Simulation summary

Tl2Cu2SeS3 (C2) by r2SCAN meta-GGA => mean Bader charge (Tl) 0.83 e, mean Bader charge (Cu) 0.54 e, mean Bader charge (Se) -0.55 e, mean Bader charge (S) -0.72 e
Pd₆GaSb (P4/mmm) by r2SCAN meta-GGA => reflectance (450 nm) 65 %, reflectance (550 nm) 66 %, reflectance (633 nm) 65 %, reflectance (650 nm) 65 %
ScRh₄Ge₆ (I4̄2m) by r2SCAN meta-GGA => interband ε2 (0.5 eV) 36, interband ε2 (0.75 eV) 25, interband ε2 (1 eV) 20, interband ε2 (1.25 eV) 14, interband ε2 (1.5 eV) 14, interband ε2 (2 eV) 19
CaEu3Nb2O9 (P-3m1) by r2SCAN shifted to the HSE06 gap => refractive index at long wavelengths 2.26, electronic permittivity 5.12, refractive index at 589 nm 2.63, birefringence at long wavelengths 0.147, birefringence at 589 nm 0.193, onset of direct absorption at 1 per μm 1.72 eV
Ba2GaBiO (P21/m) by r2SCAN+rVV10 => bulk over shear modulus 1.80, longitudinal sound speed 3.20 km/s, transverse sound speed 1.81 km/s, mean sound speed 2.01 km/s, Debye temperature 191 K, minimum lattice thermal conductivity 0.39 W/(m K)
BaCuP₂O₇ (P1̄) by r2SCAN meta-GGA => bulk modulus 65 GPa
Ta6NbW2 (C2/m) by r2SCAN meta-GGA => mean Bader charge (Ta) 0.21 e, mean Bader charge (Nb) 0.47 e, mean Bader charge (W) -0.88 e
NaTlCd₂Br₆ (C2/c) by r2SCAN+rVV10 => volume 34.5 Å³/atom